Compound; Symmetry; Case; Method; Mixing energy [meV/atom]; Interaction parameter [eV per shared site]; Density [g/cm³]; Volume above Vegard's law [%]
HfxSc1−xB2 (x = 0.5); #191; disordered solid solution; DFT (r2SCAN); -14.1; -0.169; 7.42; -0.2